Simulation summary

gas-phase ligand exchange between InF3 and SiH(CH3)3 to form InHF2 and SiF(CH3)3
functional: ωB97X-D3(BJ)
length of the newly formed In–H bond in the first product: 1.68 angstrom
In–H Mayer bond order in the first product (new bond): 0.96
charge on In in the first product from Hirshfeld population analysis: 0.80 e
length of the newly formed Si–F bond in the second product: 1.62 angstrom
Mayer bond order of the new Si-F bond in the second product: 1.07
net charge on Si in the second product from Hirshfeld population analysis: 0.45 e